{"formula": "TiMoReTe6", "sg": "P3m1", "xc": "r2SCAN-L", "remark": "doubtful: it includes the strain energy of another functional's geometry", "formation energy [eV per atom]": -0.28}
{"formula": "Cs2PdF3Br", "sg": "Amm2", "xc": "HSE06", "formation energy [eV per atom]": -2.10}
{"formula": "Nb2Sn3S10", "sg": "C2/m", "xc": "rVV10", "formation energy [eV per atom]": -0.74}
{"formula": "Mg5Y", "sg": "Cmmm", "xc": "BEEF-vdW", "formation energy [eV per atom]": -0.05}
{"formula": "TiPtAl2", "sg": "P4/mmm", "xc": "HSE06", "remark": "doubtful: it includes the strain energy of another functional's geometry", "formation energy [eV per atom]": -0.82}
{"formula": "MnAg2Ga", "sg": "P4/mmm", "xc": "r²SCAN", "remark": "doubtful: it includes the strain energy of another functional's geometry", "formation energy [eV per atom]": 0.00}
{"formula": "Hf3GaN2", "sg": "Immm", "xc": "PET-OMAD-S (machine-learned potential)", "formation energy [eV per atom]": -1.13}
{"formula": "MoTi4N5", "sg": "I4/mmm", "xc": "rev-vdW-DF2", "remark": "doubtful: it includes the strain energy of another functional's geometry", "formation energy [eV per atom]": -1.66}
{"formula": "Au2Al2C3", "sg": "R3m", "xc": "PBEsol", "formation energy [eV per atom]": 0.84}
{"formula": "NbSn2", "sg": "Fddd", "xc": "r²SCAN", "formation energy [eV per atom]": -0.11}
{"formula": "Cu2InMnSe4", "sg": "I-42m", "xc": "PBEsol", "formation energy [eV per atom]": -0.31}
{"formula": "ordered W0.5Mo0.5O3", "sg": "P4/nmm", "xc": "TPSS", "remark": "doubtful: it includes the strain energy of another functional's geometry", "formation energy [eV per atom]": -1.96}